DFT results

Task: estimate the r²SCAN+rVV10 result for Y2CuSb4 (space group P-4m2).
Answer: elastic modulus c11 135 GPa, elastic modulus c12 65.4 GPa, elastic modulus c13 42.8 GPa, elastic modulus c33 109 GPa, elastic modulus c44 32.1 GPa and elastic modulus c66 57.2 GPa

Task: estimate the r²SCAN+rVV10 result for Cr1 Cs1 P2 S6 Te1 (space group C2).
Answer: formation energy per atom -0.7 eV/atom